We ran LDA on r2SCAN+rVV10 geometries on potassium substituting for barium at the 180-degree domain wall on (100) in tetragonal BaTiO₃ (film lattice parameters a and b pinned to SrTiO₃, defect charge -1, on site (0, 0, 0) of the non-polar prototype cell, one defect in every 65 Å² of wall plane, wall held planar throughout its motion) (remark: not checked against measurements; uncorrected for its images' field, which can attract the wall; may not be converged with the cell's length) and found that its barrier for the wall to step through the defect (easier direction) is 0.396 eV, its barrier for the wall to step through the defect (harder direction) is 0.400 eV, its highest overall climb for the wall to pass the defect (easier direction) is 0.400 eV and its highest overall climb for the wall to pass the defect (harder direction) is 0.400 eV.

We ran r2SCAN on r2SCAN+rVV10 geometries on a proton bound to O at the 180° domain wall on (010) in polar orthorhombic (Pca21) HfO2 (with the tetragonal pattern reversed and the polar layers in register, which is locally Pbca, charge +1, defect at (0.25, 0.75, 0.25) of the non-polar parent's cell, 3-fold O site, one defect per 53 Å² of wall, wall moving with oxygen staying in its cation tetrahedron) (remark: not checked against measurements; a lower path may be missing; uncorrected for its images' field, which can attract the wall) and found that its barrier for the wall to step through the defect (easier direction) is 2.513 eV, its barrier for the wall to step through the defect (harder direction) is 2.559 eV, its highest overall climb for the wall to pass the defect (easier direction) is 2.544 eV and its highest overall climb for the wall to pass the defect (harder direction) is 2.559 eV.